## reaction AlCpI2* → AlI2* + (Cp)* on Al/Cu-terminated η2-CuAl(001) (axes b < c < a)
harmonic transition-state theory on RPBE//rev-vdW-DF2 results
remark: an adsorbate's ring lies on the surface, and has nearly left its metal
log10 of the forward rate constant in s⁻¹ (200 °C): 2.3
log10 of the forward rate constant in s⁻¹ (300 °C): 4.2
log10 of the forward rate constant in s⁻¹ (400 °C): 5.6

## sapphire (aluminium oxide), Mg_{Al}–Zn_{Al}, charge -1, spin 1/2, about C1 symmetry, nucleus: O with 3 Al at 1.82 to 1.92 Å and 1 Zn at 1.95 Å, 2.66 Å from the atom with the most spin
r2SCAN on HSE06 geometries results
remark: HSE06, which gave the structure, may spread the hole too far
quadrupole coupling eQVzz/h of ¹⁷O: 2.34 MHz
net spin on the atom (in its Voronoi cell): 0.037 electrons

## the reaction Ir(CH2CHCHCH2)(Cp)* → Ir(CH2CHCHCH2)* + (Cp)* on Ir(211) precovered with 7.7 NH per nm², 1.82 nm² cell
harmonic transition-state theory on optB88-vdW//rev-vdW-DF2 results
remark: the same calculation in rev-vdW-DF2 missed its lab check on clean surfaces' barriers; may be too fast, as any rise to the separated fragments isn't counted
log10 of the forward rate constant in s⁻¹ (200 °C): -1.9
log10 of the forward rate constant in s⁻¹ (300 °C): 0.5
log10 of the forward rate constant in s⁻¹ (400 °C): 2.2

## rhombohedral barium titanium oxide, Bi_{Ba} defect
HSE06 results
zero phonon line (hole capture at charge 0): 3.37 eV
relaxation energy (hole capture at charge 0): 0.91 eV
mean phonon energy (hole capture at charge 0): 83 meV
lower bound on the Huang Rhys factor (hole capture at charge 0): 10.9
classical barrier to nonradiative capture (hole capture at charge 0): 1.68 eV
emission peak if radiative (hole capture at charge 0): 2.47 eV

## cubic diamond (carbon), Be_{C}–Mg_{C}, charge +1, spin 1/2, about Cs symmetry, nucleus: Be with 6 C at 1.64 to 1.88 Å and 1 Mg at 1.91 Å, part of the defect, 3.51 Å from the atom with the most spin
PBEsol on HSE06 geometries results
isotropic ⁹Be hyperfine coupling a: 0.37 MHz
axial ⁹Be hyperfine coupling b (A∥ = a + 2b): 0.29 MHz
quadrupole coupling eQVzz/h of ⁹Be: 1.60 MHz
net spin on the atom (in its Voronoi cell): 0.004 electrons

## amorphous HfO2 with 6.7 OH per nm², then modified (OH replaced by Cl: 6.7 per nm²), recoil ejection of HfCl from the surface, kick along the outward normal to the group HfCl as a whole with ligands that it shared with its neighbours, which has 3 Hf-O, 3 Hf-Cl and 1 Cl-Hf bonds to the surface and whose Hf lies 3.66 Å below the highest atom, 1.19 nm² cell at 0 K, one trajectory after a recoil of 15.38 eV, the departing fragment being the kicked atoms with any ligands that hung on them, less any that have broken away
r2SCAN molecular dynamics results
remark: may be off, as the trajectory didn't conserve energy well; a learned potential made the glass
rise of the departing fragment (at 15.21 fs): 0.55 Å
rise of the departing fragment (at 31.55 fs): 1.06 Å
rise of the departing fragment (at 48.88 fs): 1.51 Å
rise of the departing fragment (at 71.79 fs): 2.00 Å
rise of the departing fragment (at 101.95 fs): 2.52 Å
rise of the departing fragment (at 137.74 fs): 3.03 Å

## triclinic Ge4SeS3 in P-1, As_{Se} defect, chemically ordered alloy
HSE06 results
distance from the As atom to its nearest neighbour, Ge (charge 0): 2.49 Å
displacement of the As atom from the lattice site (charge 0): 0.10 Å
distance from the As atom to its nearest neighbour, Ge (charge -1): 2.51 Å
displacement of the As atom from the lattice site (charge -1): 0.14 Å

## 4-atom antimony nucleus on the clean RuO2(110) surface, adsorption only, no surface reaction
RPBE results
remark: the same calculation in r2SCAN+rVV10 missed its lab check; the program warned about an electronic state; the slab's magnetism may be an artefact
energy of the heaped or upright form less the flat-lying form: 0.71 eV

## Nb_4/θ-TaN(0001) with 1 ML NH occupying the next N sites, most stable structure that is 3D or stands on the surface
PBEsol results
remark: an idealized termination
shortest Nb-Nb distance within the cluster: 2.60 Å
shortest distance to a surface N atom: 2.08 Å
net Bader charge on the cluster: 2.66 e
net Hirshfeld spin moment on the cluster: 1.3 μB
adhesion energy against the free cluster frozen in this shape (positive if bound): 7.99 eV

## gaseous Zn(CH2Ph)Cl, name: (benzyl)chlorozinc
binary-encounter-Bethe (BEB) theory on G0W0 levels//ωB97X-D3(BJ) results
remark: not checked against measurements
electron-impact ionization rate coefficient (Maxwellian electrons, kT = 2 eV): 7.6e-16 m³/s
electron-impact ionization rate coefficient (Maxwellian electrons, kT = 3 eV): 5.5e-15 m³/s
electron-impact ionization rate coefficient (Maxwellian electrons, kT = 5 eV): 3.3e-14 m³/s
electron-impact ionization rate coefficient (Maxwellian electrons, kT = 10 eV): 1.6e-13 m³/s

## S substituting for Cu at the coincidence interface of Al-terminated θ-CuAl2(001) with Ta-terminated WC-type TaN(0001), one solute atom per 1.08 nm², matched at 3:15 surface cells, rotated by 15°, TaN strained by 0.1% and -3.7%
r2SCAN results
remark: this method missed its lab check; an idealized interface, with no sites tried inside the TaN; the fracture surfaces are metastable; may depend strongly on the coverage; the host has moments that may be an artifact; the conductor would break within itself first
Rice-Wang change in the work of separation per solute atom (negative if embrittling) (solute on the CuAl2 fracture surface): -2.04 eV
change in the work of separation per area (solute on the CuAl2 fracture surface): -0.30 J/m²

## Q³ α-cristobalite SiO2(101) surface (4.9 SiOH nm⁻²), band of the O-H stretch of OH bonded to Hf (the 2nd highest in wavenumber of 3 such; one mode per cell) at the reacting site before the step Hf-O-H* + TiCl4 → Hf-O-TiCl3* + HCl (earlier: HfCl4 binds at O-H and loses Cl as HCl, then H2O replaces the grafted group's Cl with OH, releasing HCl (three times)), A_cell = 1.6 nm²
PBEsol results
remark: not checked against measurements; rough, from few k-points
infrared intensity (per cell, summed over both in-plane directions): 140 km/mol

## Al/Ru-terminated RuAl(110) with adsorbed CH2CNH
RPBE//rev-vdW-DF2 results
remark: the same calculation in rev-vdW-DF2 missed its lab check on binding energies
harmonic free energy of adsorption at 10 Pa (200 °C): -0.16 eV
harmonic free energy of adsorption at 10 Pa (300 °C): 0.12 eV
harmonic free energy of adsorption at 10 Pa (400 °C): 0.40 eV

## alpha-quartz GeO2 in P3121, Al migration by the interstitial mechanism, path: the lowest for long-range travel along one line, charge +3
PBEsol results
remark: not checked against measurements
migration barrier: 0.39 eV

## one Co adatom at the triangular-microfaceted B step of the Ti(0001) surface
r2SCAN+rVV10 results
remark: this method missed its lab check on metal adatoms
adsorption energy at the step's foot, from the free atom (negative if bound): -4.930 eV

## zinc-blende InP in F-43m, Si on In's site next to a vacancy of P, charge +1, Cs symmetry, local vibrational mode: the highest of 5
RPBE at r2SCAN's lattice results
harmonic wavenumber (64-site cell, one k-point): 430 cm-1